Computed values

| compound | symmetry | system | theory | remark | adsorption energy of CO by HSE06+D4 [eV] |
|---|---|---|---|---|---|
| copper beryllium tin telluride Cu₂BeSnTe₄ | I-4, no. 82 | (110) facet | the study of adsorption in HSE06+D4 (starting from r²SCAN's structures) | - | -0.75 |
| CN | R-3m, no. 166 | (0001) facet, slab: large | the study of adsorption in HSE06+D4 (starting from r²SCAN+rVV10's structures) | - | -0.30 |
| zirconium nitride Zr₂N | P4₂/mnm, no. 136 | (110) facet | the study of adsorption in HSE06+D4 (starting from r²SCAN's structures) | - | -2.58 |
| Hf-Zr compound HfZr | P-6m2, no. 187 | (0001) facet | the study of adsorption in HSE06+D4 (starting from r²SCAN's structures) | on one of two sides that nearly tie | -3.724 |
| calcium rhodium boride CaRh₃B₂ | P6/mmm, no. 191 | (10-10) facet | the study of adsorption in HSE06+D4 (starting from r²SCAN's structures) | - | -2.428 |
| Ti-W compound TiW₇ | P4/mmm, no. 123 | (100) facet | the study of adsorption in HSE06+D4 (starting from r²SCAN's structures) | - | -3.29 |
| zirconium rhodium nitride Zr₄Rh₂N | Fd-3m, no. 227 | (111) facet | the study of adsorption in HSE06+D4 (starting from r²SCAN's structures) | - | -3.20 |
| orthorhombic Sb₂S₃ | - | (100) facet | the study of adsorption in HSE06+D4 (starting from r²SCAN+rVV10's structures) | - | -0.21 |
| magnesium mercury tin phosphide MgHgSn₂P₄ | I-4, no. 82 | (100) facet | the study of adsorption in HSE06+D4 (starting from r²SCAN's structures) | - | -0.49 |
| magnesium mercury telluride Mg₃HgTe₄ | P-43m, no. 215 | (100) facet | the study of adsorption in HSE06+D4 (starting from r²SCAN+rVV10's structures) | - | -0.41 |
| lanthanum zinc aluminum sulfide La₃ZnAlS₇ | P6₃, no. 173 | (10-10) facet | the study of adsorption in HSE06+D4 (starting from r²SCAN's structures) | - | -0.48 |
| gadolinium silver bromide GdAg₃Br₆ | C2, no. 5 | (10-1) facet | the study of adsorption in HSE06+D4 (starting from r²SCAN+rVV10's structures) | - | -0.53 |